Calculated properties

Q: What does DD-PBE0 give for F_O in amorphous In-Ga-Zn-O (In:Ga:Zn = 2:2:1) (remark: a learned potential made the glass; not checked against measurements; some sites trap no further electrons; some of its traps are shallow in r2SCAN, and may ionise in a larger cell)?
A: The standard deviation over sites of the transition level (+1/-1) is 0.25 eV.

Q: What does HSE06 hybrid DFT give for interstitial O in amorphous In-Ga-Zn oxide (In:Ga:Zn = 1:4:1) (remark: a learned potential made the glass; not checked against measurements, and a related check on crystals missed)?
A: The standard deviation over sites of the transition level (0/-2) is 0.25 eV and the standard deviation over sites of the transition level above valence band (0/-2) is 0.33 eV.

Task: estimate the HSE06 hybrid DFT result for oxygen vacancy in amorphous indium–gallium–zinc oxide (In:Ga:Zn atomic ratio 2:1:3) (remark: a learned potential made the glass; not checked against measurements; the RPA puts such levels lower in energy; leaves out sites that trap nothing; some of its traps are shallow in r2SCAN, and may ionise in a larger cell).
Answer: standard deviation over sites of the transition level (+2/0) 0.37 eV, standard deviation over sites of the transition level (+2/0, after any downhill hop at each charge) 0.30 eV and standard deviation over sites of the transition level (+2/0, with both charges kept at one site) 0.30 eV

Q: What does HSE06 hybrid DFT give for an O vacancy holding one H in amorphous In-Ga-Zn oxide (In:Ga:Zn = 3:2:1) (remark: a learned potential made the glass; not checked against measurements; the RPA puts such levels lower in energy; leaves out sites that trap nothing; some of its traps are shallow in r2SCAN, and may ionise in a larger cell)?
A: The standard deviation over sites of the transition level (+1/-1) is 0.16 eV and the standard deviation over sites of the transition level (+1/-1, after any downhill hop at each charge) is 0.14 eV.

Task: estimate the HSE06 hybrid DFT result for F_O in amorphous In-Zn oxide (In:Zn = 1:5) (remark: a learned potential made the glass; not checked against measurements; some of its traps are shallow in r2SCAN, and may ionise in a larger cell).
Answer: standard deviation over sites of the transition level (+1/-1) 0.25 eV

Q: What does HSE06 (relaxed in HSE06) give for V_OH defect (one H inside an O vacancy) in amorphous Ga2O3 (remark: a learned potential made the glass; not checked against measurements; the RPA puts such levels lower in energy)?
A: The standard deviation over sites of the transition level (+1/-1) is 0.29 eV and the standard deviation over sites of the transition level (+1/-1, after any downhill hop at each charge) is 0.24 eV.

Q: What does DD-PBE0 give for V_OH defect (one H inside an O vacancy) in a-In-Ga-Zn-O with In:Ga:Zn = 2:1:1 (remark: a learned potential made the glass; not checked against measurements; some of its traps are shallow in r2SCAN, and may ionise in a larger cell)?
A: The standard deviation over sites of the transition level (+1/-1) is 0.28 eV and the standard deviation over sites of the transition level (+1/-1, after any downhill hop at each charge) is 0.24 eV.

Q: What does HSE06 (relaxed in HSE06) give for interstitial H in amorphous In-Zn oxide (In:Zn = 2:1) (remark: a learned potential made the glass; not checked against measurements; the RPA puts such levels lower in energy; some of its traps are shallow in r2SCAN, and may ionise in a larger cell)?
A: The standard deviation over sites of the transition level (+1/-1) is 0.25 eV, the standard deviation over sites of the transition level (+1/-1, after any downhill hop at each charge) is 0.24 eV and the standard deviation over sites of the transition level (+1/-1, counting only the hydride at -1) is 0.23 eV.

Q: What does HSE06 hybrid DFT give for F_O in amorphous In-Ga oxide (In:Ga = 1:5) (remark: a learned potential made the glass; not checked against measurements; some of its traps are shallow in r2SCAN, and may ionise in a larger cell)?
A: The standard deviation over sites of the transition level (+1/-1) is 0.27 eV.

Task: estimate the HISS result for V_O filled by two H in low-density amorphous InGaZnO4 (mass density 4.75 g/cm³) (remark: a learned potential made the glass; not checked against measurements).
Answer: standard deviation over sites of the transition level (+2/0) 0.27 eV and standard deviation over sites of the transition level (+2/0, after any downhill hop at each charge) 0.20 eV

Task: estimate the r2SCAN meta-GGA result for F_O in amorphous In-Ga oxide (In:Ga = 3:1) (remark: a learned potential made the glass; not checked against measurements; some sites trap no further electrons; some of its traps are shallow in r2SCAN, and may ionise in a larger cell).
Answer: standard deviation over sites of the transition level (+1/-1) 0.39 eV

Q: What does DD-PBE0 give for interstitial O in amorphous In-Zn oxide (In:Zn = 1:3) (remark: a learned potential made the glass; not checked against measurements, and a related check on crystals missed)?
A: The standard deviation over sites of the transition level (0/-2) is 0.15 eV and the standard deviation over sites of the transition level above valence band (0/-2) is 0.18 eV.

Q: What does HSE06 hybrid DFT give for V_OH defect (one H inside an O vacancy) in a-In-Ga-Zn-O with In:Ga:Zn = 3:1:2 (remark: a learned potential made the glass; not checked against measurements; the RPA puts such levels lower in energy; leaves out sites that trap nothing; some of its traps are shallow in r2SCAN, and may ionise in a larger cell)?
A: The standard deviation over sites of the transition level (+1/-1) is 0.31 eV and the standard deviation over sites of the transition level (+1/-1, after any downhill hop at each charge) is 0.24 eV.

Task: estimate the HISS result for N on O's site in amorphous In-Ga-Zn oxide (In:Ga:Zn = 4:1:1) (remark: a learned potential made the glass; not checked against measurements, and a related check on crystals missed).
Answer: standard deviation over sites of the transition level (+1/-1) 0.25 eV and standard deviation over sites of the transition level above valence band (+1/-1) 0.29 eV

Task: estimate the r2SCAN meta-GGA result for the V_O+H complex in a-InZnO with In:Zn = 5:1 (remark: a learned potential made the glass; not checked against measurements; the RPA puts such levels lower in energy; leaves out sites that trap nothing; some of its traps are shallow in r2SCAN, and may ionise in a larger cell).
Answer: standard deviation over sites of the transition level (+1/-1) 0.30 eV and standard deviation over sites of the transition level (+1/-1, after any downhill hop at each charge) 0.24 eV

Q: What does DD-PBE0 give for a-In-Ga-O (In:Ga = 2:1) containing an O_i defect (remark: a learned potential made the glass; not checked against measurements, and a related check on crystals missed)?
A: The standard deviation over sites of the transition level (0/-2) is 0.22 eV and the standard deviation over sites of the transition level above valence band (0/-2) is 0.22 eV.

Q: What does HSE06 hybrid DFT give for interstitial H in amorphous In-Ga-Zn-O with an In:Ga:Zn atomic ratio of 2:1:2 (remark: a learned potential made the glass; not checked against measurements; the RPA puts such levels lower in energy; some of its traps are shallow in r2SCAN, and may ionise in a larger cell)?
A: The standard deviation over sites of the transition level (+1/-1) is 0.24 eV and the standard deviation over sites of the transition level (+1/-1, after any downhill hop at each charge) is 0.23 eV.

Q: What does HSE06 hybrid DFT give for F_O in amorphous In-Ga-Zn-O (In:Ga:Zn = 3:1:1) (remark: a learned potential made the glass; not checked against measurements; some sites trap no further electrons; some of its traps are shallow in r2SCAN, and may ionise in a larger cell)?
A: The standard deviation over sites of the transition level (+1/-1) is 0.29 eV.

Q: What does HISS give for V_OH defect (one H inside an O vacancy) in a-In-Sn-Zn-O with In:Sn:Zn = 3:1:2 (remark: a learned potential made the glass; not checked against measurements; some of its traps are shallow in r2SCAN, and may ionise in a larger cell)?
A: The standard deviation over sites of the transition level (+1/-1) is 0.37 eV and the standard deviation over sites of the transition level (+1/-1, after any downhill hop at each charge) is 0.37 eV.

Q: What does r2SCAN meta-GGA give for the V_O+H complex in a-GaZnO with Ga:Zn = 1:2 (remark: a learned potential made the glass; not checked against measurements; the RPA puts such levels lower in energy; some of its traps are shallow in r2SCAN, and may ionise in a larger cell)?
A: The standard deviation over sites of the transition level (+1/-1) is 0.20 eV and the standard deviation over sites of the transition level (+1/-1, after any downhill hop at each charge) is 0.28 eV.

Task: estimate the HSE06 (relaxed in HSE06) result for N_O in amorphous In-Ga-Zn-O (In:Ga:Zn = 2:3:1) (remark: a learned potential made the glass; not checked against measurements, and a related check on crystals missed).
Answer: standard deviation over sites of the transition level (+1/-1) 0.26 eV, standard deviation over sites of the transition level (+1/0) 0.50 eV, standard deviation over sites of the transition level (0/-1) 0.22 eV, standard deviation over sites of the transition level above valence band (+1/-1) 0.23 eV, standard deviation over sites of the transition level above valence band (+1/0) 0.45 eV and standard deviation over sites of the transition level above valence band (0/-1) 0.28 eV

Task: estimate the r2SCAN meta-GGA result for N_O in amorphous In-Ga oxide (In:Ga = 1:2) (remark: a learned potential made the glass; not checked against measurements, and a related check on crystals missed).
Answer: standard deviation over sites of the transition level (+1/-1) 0.19 eV and standard deviation over sites of the transition level above valence band (+1/-1) 0.20 eV

Task: estimate the HISS result for Cl on O's site in amorphous In-Ga-Zn oxide (In:Ga:Zn = 1:1:2) (remark: a learned potential made the glass; not checked against measurements; some of its traps are shallow in r2SCAN, and may ionise in a larger cell).
Answer: standard deviation over sites of the transition level (+1/-1) 0.51 eV

Task: estimate the HISS result for N_O in amorphous In-Zn oxide (In:Zn = 1:1) (remark: a learned potential made the glass; not checked against measurements, and a related check on crystals missed; a single hole may be bound too weakly).
Answer: standard deviation over sites of the transition level (+1/0) 0.59 eV, standard deviation over sites of the transition level (0/-1) 0.32 eV, standard deviation over sites of the transition level above valence band (+1/0) 0.62 eV and standard deviation over sites of the transition level above valence band (0/-1) 0.36 eV

Q: What does HSE06 (relaxed in HSE06) give for Cl_O in amorphous In-Ga-Zn-O (In:Ga:Zn = 1:2:1) (remark: a learned potential made the glass; not checked against measurements; some of its traps are shallow in r2SCAN, and may ionise in a larger cell)?
A: The standard deviation over sites of the transition level (+1/-1) is 0.35 eV.

Q: What does DD-PBE0 give for N_O in amorphous In-Ga-Zn-O (In:Ga:Zn = 4:2:3) (remark: a learned potential made the glass; not checked against measurements, and a related check on crystals missed)?
A: The standard deviation over sites of the transition level (+1/-1) is 0.18 eV and the standard deviation over sites of the transition level above valence band (+1/-1) is 0.19 eV.

Q: What does DD-PBE0 give for F_O in amorphous In-Ga-Zn-O (In:Ga:Zn = 1:1:4) (remark: a learned potential made the glass; not checked against measurements; some of its traps are shallow in r2SCAN, and may ionise in a larger cell)?
A: The standard deviation over sites of the transition level (+1/-1) is 0.26 eV.

Task: estimate the HSE06 hybrid DFT result for Cl_O in amorphous In-Ga oxide (In:Ga = 1:1) (remark: a learned potential made the glass; not checked against measurements; some of its traps are shallow in r2SCAN, and may ionise in a larger cell).
Answer: standard deviation over sites of the transition level (+1/-1) 0.36 eV

Q: What does DD-PBE0 give for V_OH defect (one H inside an O vacancy) in a-In-Ga-Zn-O with In:Ga:Zn = 5:1:3 (remark: a learned potential made the glass; not checked against measurements; leaves out sites that trap nothing; some of its traps are shallow in r2SCAN, and may ionise in a larger cell)?
A: The standard deviation over sites of the transition level (+1/-1) is 0.25 eV and the standard deviation over sites of the transition level (+1/-1, after any downhill hop at each charge) is 0.28 eV.

Task: estimate the DD-PBE0 result for interstitial H in amorphous In-Ga-Zn oxide (In:Ga:Zn = 5:1:6) (remark: a learned potential made the glass; not checked against measurements; some of its traps are shallow in r2SCAN, and may ionise in a larger cell).
Answer: standard deviation over sites of the transition level (+1/-1) 0.21 eV and standard deviation over sites of the transition level (+1/-1, after any downhill hop at each charge) 0.19 eV

Q: What does DD-PBE0 give for an O vacancy holding one H in amorphous In-Zn oxide (In:Zn = 1:2) (remark: a learned potential made the glass; not checked against measurements; some of its traps are shallow in r2SCAN, and may ionise in a larger cell)?
A: The standard deviation over sites of the transition level (+1/-1) is 0.26 eV and the standard deviation over sites of the transition level (+1/-1, after any downhill hop at each charge) is 0.24 eV.